DFT results

Formula & Symmetry & System & Functional & Result \\
\hline
ordered Cd$_{0.5}$Hg$_{0.5}$Te & - & (11$\bar{2}$0)-oriented film, approximately 9 Å thick, {110} in cubic notation, with sulfur replacing the outermost tellurium & LAK & electron affinity (EA) 4.7 eV \\
monoclinic Mg$_3$Cd$_3$Se$_4$S$_2$ & Cm, monoclinic & - & PBE & mass density 4.048 g cm⁻³; mean nearest-neighbour distance 2.542 Å; length of lattice vector a 7.366 Å; b-axis lattice constant 12.77 Å; lattice constant c 6.895 Å; β angle of the conventional unit cell 90.02 ° \\